LC-ωPBE-D3(BJ)/SMD//B3LYP-D4 predicts that the aqueous cleavage of the Sn-O bond of Sn(OH)3-OSi(OH)3 (a cluster model of a silicate of Sn) by H2O2 (keeping its O-O bond) (3 further explicit waters, etchant at 1 mol/L, a path on which the metal first binds the new group) (remark: this method missed its lab check; the change with temperature is unreliable; the metal has fewer neighbors than in many solids, so may react far more easily than its film; the metal may hold too few waters; ωB97M-V's barriers on metals are below measured ones; forms with a further bridge, which can be much lower, were left out) has a log10 of the Eyring rate per bond in s⁻¹ (80 °C, 1 mol/L of etchant) of 4.6.
PBEsol ΔSCF on r2SCAN+rVV10 geometries gives a Si atom (in ClH2Si; bonded to 2 H and Cl, and to N of the surface) of the adsorbed product of the step N-H* + SiH2Cl2 → N-SiH2Cl* + HCl on NH2/NH-terminated β-Si3N4(0001) with 6.0 NH2 nm⁻² and 6.0 NH nm⁻² (coverage 0.67 per nm²) (remark: its lab check passed, but had no case like this; the product may have lower forms) a core-level Si 2p3/2 binding energy (from the vacuum level of the adsorbate-free surface, calibrated to one measured line) of 105.78 eV and a core-level Si 2p3/2 binding-energy shift (relative to the substrate's own line) of 1.23 eV.
r2SCAN+rVV10 gives the reaction Ru(EtCp)2 → C14H17Ru* + H* (by C-H scission; Ru(EtCp)2 = bis(ethylcyclopentadienyl)ruthenium) at a full inhibitor layer of pivalic acid (bound by tBuCOOH → C5H9O2* + ½ H2; 3.8 per nm²) on Ru(0001) (clean surface) (1.57 nm² cell) (remark: an unconfirmed saddle; the inhibitors move aside, over an unknown barrier) a reacting C-H distance at the transition state of 1.64 Å, a reacting H-Ru distance at the transition state of 1.71 Å and a reacting C-Ru distance at the transition state of 2.34 Å.
r²SCAN gives an O atom (bonded to 1 In and 2 Zn; 2.26 Å from the defect) at an O vacancy (charge +2; the missing O was bonded to 1 In, 1 Ga and 2 Zn; nearest metals Zn at 2.1 Å, In at 2.2 Å, Zn at 2.3 Å, Ga at 2.6 Å and Ga at 3.6 Å) in InGaZnO4 (amorphous, quench rate = 3 K/ps) (remark: not checked against measurements; a learned potential made the glass; includes a lasting rearrangement of the glass; without the cell's charged background, about 0.2 eV higher per unit of positive charge; with the core hole its sign may differ) an initial-state O 1s binding-energy shift (relative to its element's mean in the defect-free film) of -0.10 eV and an initial-state O 1s binding-energy shift (relative to the same atom without the defect) of 0.16 eV.
rev-vdW-DF2 gives CH3C(CH2)CH3 adsorbed on Ir(111) (remark: this method missed its lab check on binding energies) a harmonic free energy of adsorption at 10 Pa (200 °C) of 0.04 eV, a harmonic free energy of adsorption at 10 Pa (300 °C) of 0.32 eV and a harmonic free energy of adsorption at 10 Pa (400 °C) of 0.59 eV.
DD-PBE0 on HSE06 geometries gives Rh on a lattice site in diamond cubic silicon (Fd-3m) (charge 0, spin 1/2, about C3v symmetry, nucleus: Si with 4 Si at 2.35 to 2.36 Å, 6.06 Å from the atom with the most spin, mean of 3 alike) (remark: sensitive to the k-mesh) a net spin on the atom (in its Voronoi cell) of 0.039 electrons.
r2SCAN+rVV10 predicts that a C atom (in C6H5CoO; bonded to O and Co, and to 3 W of the surface) of reacted CoCp(CO)2 (split into C6H5CoO (on W) and CO (on W)) on bare W(110) slab (coverage 0.88 per nm²) (remark: other products may be lower) has a bond length C-O of 1.38 Å, a bond length C-Co of 1.95 Å, a shortest bond length C-W (to the surface) of 2.05 Å, a longest bond length C-W (to the surface) of 2.25 Å and a height above the adsorbate-free surface's top heavy atom of 1.3 Å.
GGA-PBEsol gives an interstitial B solute at the (131) twin grain boundary in C54-type TiSi2 (1.37 solute atoms per nm², with a the shortest axis and c the longest) (remark: not checked against measurements) a segregation energy from the same sort of site in bulk TiSi2 (negative if bound) (most stable site) of -0.28 eV.
r²SCAN predicts that (011)-twinned MnP-type NiSi with Si replaced by B at the twin boundary (1.51 solute atoms per nm²) (remark: not checked against measurements) has a segregation energy from the same sort of site in bulk NiSi (negative if bound) (most stable site) of -0.19 eV.
LDA on r2SCAN+rVV10 geometries gives a free-standing brookite TiO2 nanosheet with (001) faces and 6 cation layers (indexed on a 9.2 × 5.4 × 5.1 Å cell, with 2 HCl taken up on each face per 50 Å² cell) (remark: not checked against measurements; sensitive to the arrangement of H) a magnitude of the difference between its faces' vacuum levels of 0.00 eV.
HSE predicts that Pd replacing In in zinc-blende indium(III) phosphide (F-43m) (with the pure elements as reservoirs) (remark: a hybrid suits this metal reservoir poorly; not checked against measurements) has a formation energy with Fermi level in mid gap of 1.94 eV, a most stable charge with Fermi level in mid gap of -1 e, a formation energy with Fermi level at valence band top (charge +1) of 1.86 eV, a formation energy with Fermi level at valence band top (charge 0) of 2.09 eV, a formation energy with Fermi level at valence band top (charge -1) of 2.65 eV and a formation energy with Fermi level at valence band top (charge -2) of 3.90 eV.
RPBE on r2SCAN geometries gives Li impurity in tungsten carbide (P-6m2) (rich limits set by the pure elements or spontaneous vacancies, ignoring other compounds) (remark: the same calculation in r2SCAN missed its lab check) an equilibrium activation energy of diffusion by W vacancies, from its most stable site (W-rich) of 9.74 eV and an equilibrium activation energy of diffusion by W vacancies, from its most stable site (C-rich) of 8.92 eV.
ωB97M-V/SMD//B3LYP-D4 predicts that the aqueous reaction HCl + Zr(OH)3(NHZrF3) → ZrF3Cl + Zr(OH)3(NH2) (undissociated molecules at 1 mol/L in pure water, no explicit solvent) (remark: checked against only a few measurements) has a Gibbs energy of reaction at 25 °C of -75.7 kJ/mol and an electronic energy of reaction of -88.8 kJ/mol.
ωB97M-V//ωB97X-D3(BJ) predicts that the gas-phase dissociative electron attachment e⁻ + SiF(NH3) → Si(NH3) + F⁻ (remark: not checked against measurements) has a thermochemical threshold energy at 0 K of 2.64 eV.
r2SCAN-D4/SMD//B3LYP-D4 gives the aqueous reaction with reactants Cl2 and In(OH)2(AsH2)(H2O) and products AsH2Cl and InCl(OH)2(H2O) (undissociated molecules at 1 mol/L in pure water, no explicit solvent) (remark: checked against only a few measurements) a Gibbs energy of reaction at 25 °C of -257.9 kJ/mol.
PBE0-D3(BJ)//ωB97X-D3(BJ) predicts that the gas-phase ion-pair dissociation e⁻ + POCl2 → POCl⁺ + Cl⁻ + e⁻ (remark: not checked against measurements) has a thermochemical threshold energy at 0 K of 9.24 eV.
PBEsol ΔSCF on r2SCAN+rVV10 geometries gives an N atom (bonded to 2 C and Si, and to Zr of the surface) of intact adsorbed SiMe3(NMe2) on clean (-111)-oriented monoclinic ZrO2 surface (coverage 0.75 per nm²) (remark: not checked against measurements) a core-level N 1s binding-energy shift (relative to N bonded to 2 C and Si in gaseous SiMe3(NMe2)) of 0.45 eV.
r2SCAN+rVV10 predicts that a Hf atom (bonded to 4 Br, and to 2 O of the surface) of intact adsorbed HfBr4 on amorphous SiO2 with a surface Si-CH3 density of 4.1 nm⁻² (coverage 0.69 per nm²) (remark: one small patch, and a learned potential made the glass) has a shortest bond length Hf-Br of 2.47 Å, a longest bond length Hf-Br of 2.56 Å, a shortest bond length Hf-O (to the surface) of 2.35 Å, a longest bond length Hf-O (to the surface) of 2.41 Å and a height above the adsorbate-free surface's top heavy atom of 0.5 Å.
binary-encounter-Bethe (BEB) theory on Hartree-Fock orbitals with an ωB97M-V threshold gives gaseous Si(OH)3 (name: trihydroxosilicon) (remark: not checked against measurements) a peak total electron-impact ionization cross section of 7.79 Å² and an electron energy at the peak of the ionization cross section of 90 eV.
r2SCAN-D4/SMD//B3LYP-D4 gives the aqueous oxidation of the Si-Si bond of Si(SiH3)2(OH)-SiH3 (a cluster model of silicon) by H2O2 with H3O⁺ (3 further explicit waters, etchant at 1 mol/L, its parts already together, one-step oxidation) (remark: this method missed its lab check; the change with temperature is unreliable) a log10 of the Eyring rate per bond in s⁻¹ (80 °C, 1 mol/L of preassociated etchant) of 1.6.
LAK ΔSCF on r2SCAN geometries gives an O atom (neighbours Ga at 1.84 Å (which has 3 O), Ga at 1.95 Å (4 O), In at 2.20 Å (6 O); 2.4 Å from the defect) at an O vacancy holding one H (charge +1; as H on metal; the missing O was bonded to 1 In and 2 Ga; nearest metals Ga at 1.8 Å, Ga at 2.2 Å, In at 2.3 Å, In at 3.2 Å and Ga at 3.2 Å) in amorphous In-Ga oxide (In:Ga = 3:1) (remark: not checked against measurements; a learned potential made the glass; without the cell's charged background, about 0.2 eV higher per unit of positive charge) a core-level O 1s binding-energy shift (relative to its element's mean in the defect-free film) of 0.61 eV.
ωB97X-D3(BJ) predicts that gaseous Mg(iPr)Cl⁻ (doublet, anion of: chloro(isopropyl)magnesium) has a Hirshfeld charge on the Mg atom of 0.02 e, a Hirshfeld charge on the isopropyl ligand of -0.52 e, a Hirshfeld charge on the Cl atom of -0.50 e, a Hirshfeld spin population on the Mg atom of 0.82, a Hirshfeld spin population on the isopropyl ligand of 0.14 and a Hirshfeld spin population on the Cl atom of 0.04.
CCSD(T)//ωB97X-D3(BJ) gives gaseous SiH3(SH) (name: (sulfanyl)silane) (remark: not checked against measurements; the ion is at best metastable) an adiabatic electron affinity of -0.56 eV and an anion vertical detachment energy of 1.08 eV.
RPBE//rev-vdW-DF2 predicts that Mo(NH)I* → MoNI* + H* on the Mo/N-terminated β-Mo2N(001) surface (remark: the program warned about an electronic state) has an activation barrier from the adsorbed reactant of 1.04 eV.